Simulation summary

With rev-vdW-DF2, we obtain for the band of the twist of CH2 bonded to C and Mo (mixed with the rock of CH3 bonded to C; one mode per cell) at the reacting site after the step O-MoCl4* + BEt3 → O-MoEtCl3* + BEt2Cl (earlier: MoCl5 binds at O-H and loses Cl as HCl) on hydroxylated (101) face of α-cristobalite SiO₂ with 4.9 OH nm⁻² present as single silanols (simulation cell of 1.6 nm²) (remark: not checked against measurements; the product may have lower forms) an I_IR per cell (E ⊥ surface) of 0.6 km/mol.